SiH2I2 adsorbed on the chlorine-terminated Si0.5Ge0.5(100) surface with a (2×1) dimer reconstruction and a single Cl on each dimer atom (adsorbed without dissociation, 0.82/nm²) was studied in RPBE-D3//r2SCAN+rVV10 (remark: not checked against measurements; one random arrangement of the alloy; at best metastable, as a reacted form is lower in r2SCAN+rVV10), where its E_ads (negative for stable adsorption) equals -0.31 eV.